Simulation summary

Calculations on the reaction Si-H* + AlMe3 → Si-AlMe2* + CH4 (ligand exchange on a hydrogen-ended surface) on Si(111) with a monolayer of hydrogen (one H bound to each top Si) (periodic cell with a 1.15 nm² cross section) with r2SCAN+rVV10 (remark: not checked against measurements) yield an adsorption energy before reaction (negative if bound) of -0.42 eV, a reaction energy (from the separated reactants to the separated products) of -0.69 eV, a reaction energy (from the separated reactants to the adsorbed products, before desorption) of -0.87 eV and a desorption energy of the gaseous product of 0.18 eV.
Calculations on the reaction O-H* + AlCl3 → O-AlCl2* + HCl (first ligand exchange) on amorphous SiO₂ surface with an OH density of 4.1 nm⁻² (1.45 nm² slab cell) with RPBE//r2SCAN+rVV10 (remark: not checked against measurements; one patch of a glass that a learned potential made) yield an adsorption energy before reaction (negative if bound) of -0.88 eV, a reaction energy (from the separated reactants to the separated products) of -0.30 eV, a reaction energy (from the separated reactants to the separated products, at the best site found) of -0.68 eV, a reaction energy (from the separated reactants to the adsorbed products, before desorption) of -0.21 eV and a desorption energy of the gaseous product of -0.09 eV.